Computed values

When tetragonal ordered Ga2CS0.5Se0.5 [I-4] is calculated with r2SCAN, the directionally averaged hole effective mass (harmonic mean) is 0.304 mₑ, the G_H is 67.61 GPa, the modulus of elasticity (Hill average) is 168.3 GPa, the C11 is 175.3 GPa and the C12 is 72.54 GPa.
We ran r2SCAN on rhombohedral IrAgS2 [R-3m] and found that its directionally averaged hole effective mass (harmonic mean) is 0.922 mₑ.
We ran r2SCAN on tetragonal ScRbF2BrCl [I4/mmm] and found that its directionally averaged hole effective mass (harmonic mean) is 1.588 mₑ, its max. Γ phonon freq. (computed cell) is 565.3 cm⁻¹ and its excess enthalpy over a mechanical mixture of P4/mmm RbScF2Cl2 and P4/mmm RbScF2Br2 is 5.211 meV/atom.
We ran PBEsol on BiScF6 [R-3] (remark: doubtful) and found that its directionally averaged hole effective mass (harmonic mean) is 0.861 mₑ.